Lu8CrGe3O20 (P1)
functional: DFT-r2SCAN
mass density: 7.69 g/cm³
decomposition energy ΔE_d (compound minus competing phases): 31 meV/atom
cohesive energy E_c: 6.48 eV per atom

Mg56N48Si7Te (F222)
functional: DFT-r2SCAN
mass density: 3.05 g/cm³
decomposition energy ΔE_d (compound minus competing phases): 139 meV/atom
cohesive energy E_c: 4.10 eV per atom

iridarsenite (iridium diarsenide)
functional: DFT-r2SCAN
mass density: 10.73 g/cm³
decomposition energy ΔE_d (compound minus competing phases): -116 meV/atom
cohesive energy E_c: 4.83 eV per atom
lab value: density = 10.86 g/cm³ (300 K)

AlC3Mo2Nb2 (P63mc)
functional: DFT-r2SCAN
mass density: 7.29 g/cm³
cohesive energy E_c: 6.72 eV per atom
N(E_F): 0.294 per eV per atom

Cl2Fe2O4Sr3 (I4/mmm)
functional: DFT-r2SCAN
mass density: 4.66 g/cm³
decomposition energy ΔE_d (compound minus competing phases): 76 meV/atom
cohesive energy E_c: 5.02 eV per atom

Ga4GeSb2Te (I-4)
functional: DFT-r2SCAN
mass density: 5.42 g/cm³
decomposition energy ΔE_d (compound minus competing phases): 5 meV/atom
cohesive energy E_c: 3.05 eV per atom

CdF4In2 (I4/mmm)
functional: r2SCAN+rVV10
mass density: 6.13 g/cm³
decomposition energy ΔE_d (compound minus competing phases): -1 meV/atom
cohesive energy E_c: 3.62 eV per atom

CsCu3Te3 (Cmcm)
functional: DFT-r2SCAN
mass density: 5.56 g/cm³
decomposition energy ΔE_d (compound minus competing phases): 31 meV/atom
cohesive energy E_c: 3.13 eV per atom
N(E_F): 0.39 per eV per atom

Ga8N3Ti12 (R32), spin polarization neglected
functional: DFT-r2SCAN
mass density: 6.09 g/cm³
cohesive energy E_c: 4.92 eV per atom
N(E_F): 0.701 per eV per atom

Hf3N2Sn (P63/mmc)
functional: DFT-r2SCAN
mass density: 12.73 g/cm³
decomposition energy ΔE_d (compound minus competing phases): 51 meV/atom
cohesive energy E_c: 6.73 eV per atom
N(E_F): 0.25 per eV per atom

lithium zinc nitride (F-43m)
functional: r2SCAN+rVV10
mass density: 5.03 g/cm³
decomposition energy ΔE_d (compound minus competing phases): -100 meV/atom
cohesive energy E_c: 3.12 eV per atom
lab value: density = 4.61 g/cm³ (antifluorite type)

CuTi6N4 (R-3m)
functional: DFT-r2SCAN
mass density: 5.44 g/cm³
decomposition energy ΔE_d (compound minus competing phases): 55 meV/atom
cohesive energy E_c: 6.12 eV per atom
N(E_F): 0.51 per eV per atom

Bi15O64ScV16 (I-4m2)
functional: DFT-r2SCAN
mass density: 6.13 g/cm³
decomposition energy ΔE_d (compound minus competing phases): 5 meV/atom
cohesive energy E_c: 5.25 eV per atom

GeLaO6Sb (P312)
functional: DFT-r2SCAN
mass density: 5.97 g/cm³
decomposition energy ΔE_d (compound minus competing phases): -37 meV/atom
cohesive energy E_c: 5.41 eV per atom

La4O8Pt (C2/m)
functional: r2SCAN+U+rVV10
mass density: 7.62 g/cm³
decomposition energy ΔE_d (compound minus competing phases): 80 meV/atom

O7P2V (Fdd2)
functional: r2SCAN+U
mass density: 2.91 g/cm³
decomposition energy ΔE_d (compound minus competing phases): 28 meV/atom